TM predicts that molybdenum silicide (MoSi) (space group Pm$\bar{3}$m) has a theoretical band gap of 0.0 eV.
GGA-PBEsol predicts that lanthanum tantalum germanide (LaTa$_2$Ge$_2$) (space group I4/mmm) has a formation energy of -0.6 eV/atom.
SCAN+rVV10 gives the Y-Au-Zn-In compound YAuZnIn (space group F$\bar{4}$3m) (keeping the ScAuZnIn lattice) a density of states within about 0.2 eV of the Fermi level of 0.246 states/eV per atom and a mean Fermi velocity of 10.59 10⁵ m/s.
HSE gives cadmium mercury zinc sulfide (Cd$_2$HgZnS$_4$) (space group Pmm2) a density of 5.335 g/cm³, a mean distance to the nearest neighbour of 2.453 Å, a lattice constant a of 4.071 Å, a lattice constant b of 8.173 Å, a lattice constant c of 5.791 Å and a mean distance from S to its 4 nearest neighbours of 2.504 Å.
GGA-PBEsol predicts that the Co-Rh-Fe-Ga compound Co$_3$RhFe$_2$Ga$_2$ (space group Fmmm) has a bulk modulus of 208 GPa.
r2SCAN+D3(BJ) predicts that Hf$_2$PtS$_5$Se (space group P3m1) (uniaxially strained by +1% along [1$\bar{1}$00]) has an energy relative to the unstrained cell of 1.005 meV/atom and a uniaxial stress, positive in tension of 1.502 GPa.
TM gives Cs2TaOBr5 (space group I4mm) an electron effective mass of 1.21 m_e.
MACE-MPA-0 (machine-learned potential) predicts that Cs₂BaPtO₄ (space group I4̄m2) has a volume of 22 Å³/atom.